Simulation summary

revTPSS run on KRbNa2ZrTe4 (P2, no. 3) finished: calculated minimum direct band gap = 2.003 eV
GW (G0W0@r²SCAN) run on ZrGe2O6 (P-31m, no. 162) finished: calculated minimum direct band gap = 5.829 eV
HSE run on LiCu3TiTe4 (P-43m, no. 215), +3% biaxial strain parallel to (111) finished: calculated minimum direct band gap = 2.100 eV, elastic strain energy = 8.089 meV per atom, mean in-plane stress (negative in compression) = 1.669 GPa
mTASK run on Ba2AlTaO6 (Fm-3m), at 2 GPa finished: calculated minimum direct band gap = 4.863 eV
evGW@r²SCAN run on Ga3AlPAs3 (Pmm2) finished: calculated minimum direct band gap = 2.045 eV
r²SCAN+rVV10 run on RbPtO6Cl (P312), +1% uniaxial strain along [0001] finished: calculated minimum direct band gap = 2.315 eV
HSE run on CsBrI2 (R-3m, no. 166) finished: calculated minimum direct band gap = 2.605 eV
HSE run on InCuSe2 (R-3m, no. 166) finished: calculated minimum direct band gap = 1.372 eV; vs experiment: InCuSe2 (chalcopyrite, I-42d): band gap = 0.98 eV
HSE run on LaAuSe2 (Pnnm), -4.5% biaxial strain in the (010) plane finished: calculated minimum direct band gap = 2.159 eV, elastic strain energy = 14.32 meV per atom, mean in-plane stress (negative in compression) = -1.818 GPa
B3LYP run on FrCsPb2F6 (Fm-3m), -2.4% biaxial strain in the (111) plane finished: calculated minimum direct band gap = 4.342 eV, elastic strain energy = 4.385 meV per atom, mean in-plane stress (negative in compression) = -1.220 GPa
GW (G0W0@r²SCAN) run on Mg3Zn2S5 (C2/m, no. 12) finished: calculated minimum direct band gap = 2.742 eV
HSE run on Mg2Si (Fm-3m), +2% biaxial strain in the (110) plane finished: calculated minimum direct band gap = 2.255 eV; vs experiment: unstrained Mg2Si (fluorite, Fm-3m): smallest direct gap = 2.1 eV (Γ15 to Γ1 transition, from optical spectra)
HSE run on ZnAlAsS (R3m, no. 160), -3.6% biaxial strain parallel to (0001) finished: calculated minimum direct band gap = 2.209 eV
HSE run on GaBP2 (P-4m2, no. 115) finished: calculated minimum direct band gap = 1.453 eV, hole eff. mass (directional harmonic avg.) = 0.258 m0
HSE run on RbMgAgTe2 (I-4m2, no. 119), in the CsMgAgTe2 lattice finished: calculated minimum direct band gap = 2.227 eV
RS-DDH run on Sr2CaPbTe4 (P2/m, no. 10), uniaxial strain ε = +1% along [001] finished: calculated minimum direct band gap = 2.920 eV
HSE run on InAl2BAs4 (Amm2, no. 38) finished: calculated minimum direct band gap = 0.639 eV, hole eff. mass (directional harmonic avg.) = 0.192 m0
HSE06+D3(BJ) run on Bi4Te4I3Cl (Cm) finished: calculated minimum direct band gap = 1.689 eV
LMBJ run on LuYTl2Te3S (Pm, no. 6) finished: calculated minimum direct band gap = 1.611 eV
r²SCAN run on RbZnGaBr6 (P312), on the lattice of RbZnInBr6 finished: calculated minimum direct band gap = 2.954 eV
HSE run on KB3S5 (P1) finished: calculated minimum direct band gap = 3.599 eV
DFT-LDA run on 2H-tungsten diselenide, under 0.5 GPa pressure finished: calculated minimum direct band gap = 1.630 eV; vs experiment: WSe2 (2H, P63/mmc) at ambient pressure: smallest direct gap = 1.78 eV (single crystal, 117 K, A exciton series limit, n = 2 to 5, thickness above 200 nm, exciton absorption series)
HSE run on SrMgSe2 (R-3m), +1.5% biaxial strain in the (0001) plane, other dimensions held finished: calculated minimum direct band gap = 2.997 eV
r²SCAN run on diamond cubic silicon finished: calculated minimum direct band gap = 2.739 eV; vs experiment: smallest direct gap = 3.4 eV (300 K)